First-principles data

compound & space group & functional & result \\
\hline
HgICl & Pmm2, No. 25 & r2SCAN+D4 & formation energy from the elements -0.55 eV atom⁻¹ \\
PdGeS₃ & C2/m, No. 12 & r2SCAN+rVV10 & static k value 8.2 \\